r²SCAN predicts that ScGa3O6 (R3) has a net spin moment of 0.0 μ_B/atom.

r²SCAN gives CaZr2Ge2O6(BO3)2 (R-3) a net spin moment of 0.0 μ_B/atom.

r2SCAN+U predicts that CrHfSbO6 (P-31c, no. 163) has a net spin moment of 0.0 μ_B/atom.

r²SCAN gives Zn2SnON2 (I-4m2) a net spin moment of 0.0 μ_B/atom.

HSE06 gives NaLiTe (P4/nmm) a net spin moment of 0.0 μ_B/atom.

r²SCAN gives ordered Ti5Ge2.5Si0.5 (I422, no. 97) a net spin moment of 0.0 μ_B/atom.

r²SCAN predicts that intermetallic Pd5CuHg3 (I4mm, no. 107) has a net spin moment of 0.0 μ_B/atom.

r²SCAN predicts that MgAl2SiP4 (Pc, no. 7) has a net spin moment of 0.0 μ_B/atom.